First-principles data

[DFT-PBEsol] VTi3Si2Ge2 in No. 6: bulk modulus B_0 = 151 GPa
[r²SCAN+rVV10] ordered SnS0.75Se0.25Te in No. 156: bulk modulus B_0 = 31 GPa
[PET-OMat-S (machine-learned potential)] Zr8LiPdAg2 in No. 139: bulk modulus B_0 = 89 GPa
[DFT-PBEsol] Hf2ZnGa in No. 123: bulk modulus B_0 = 121 GPa
[MACE-MPA-0+D3(BJ) (machine-learned potential)] HfSnPtSe6 in No. 8: bulk modulus B_0 = 39 GPa
[DFT-PBEsol] Cd6S3Se2Te in No. 12: bulk modulus B_0 = 72 GPa
[BEEF-vdW] TlGa2AlAs4 in I-42m: bulk modulus B_0 = 53 GPa
[rVV10] Mn3Te4 in R-3m: bulk modulus B_0 = 33 GPa
[DFT-PBEsol] Th2P2Se in No. 164: bulk modulus B_0 = 89 GPa
[DFT-PBEsol] MgPb2Br5Cl in No. 8: bulk modulus B_0 = 17 GPa
[SevenNet-0 (machine-learned potential)] TiNbGe2As2 in No. 99: bulk modulus B_0 = 125 GPa
[DFT-PBEsol] Ca2HgNSb in No. 123: bulk modulus B_0 = 67 GPa
[HSE12s+SOC] ordered LuIn0.5Ga0.5N2 in No. 38: bulk modulus B_0 = 145 GPa
[DFT-r2SCAN] CaIn2S3O in No. 8: bulk modulus B_0 = 61 GPa
[PET-OMat-S (machine-learned potential)] Ag2CdGeS2Te2 in Fmm2: bulk modulus B_0 = 44 GPa
[PET-MAD-S 1.6 (machine-learned potential)] Cs4AuAgAs2 in No. 12: bulk modulus B_0 = 18 GPa
[PET-OMAD-S (machine-learned potential)] VW in No. 67: bulk modulus B_0 = 231 GPa
[r²SCAN+rVV10] Hf2PtS3Se3 in P3m1: bulk modulus B_0 = 41 GPa
[HISS] MgZn5S2Te4 in No. 8: bulk modulus B_0 = 57 GPa
[rVV10] Ga2Si4O11 in No. 2: bulk modulus B_0 = 64 GPa
[DFT-PBEsol] ordered Na0.5Rb0.5Au in No. 123: bulk modulus B_0 = 23 GPa
[DFT-HSE06] IrPTe in No. 198: bulk modulus B_0 = 178 GPa
[DFT-PBEsol] Ag2SnS2Te in No. 44: bulk modulus B_0 = 54 GPa
[SevenNet-l3i5 (machine-learned potential)] ZrCoZnIn in No. 216: bulk modulus B_0 = 126 GPa